Computed values

Within PET-OMat-S (machine-learned potential), the Bi-Au-Ni-Sn compound BiAuNiSn (P3m1) is found to have a lowest ω_opt(Γ) (< 0 if imaginary) of 75.33 1/cm. the Li-Mg compound LiMg (P-6m2) (+1.5% (10-10) biaxial strain, out-of-plane dimension fixed) was studied in CHGNet 0.3.0 (machine-learned potential), where its lowest ω_opt(Γ) (< 0 if imaginary) equals 107.5 1/cm.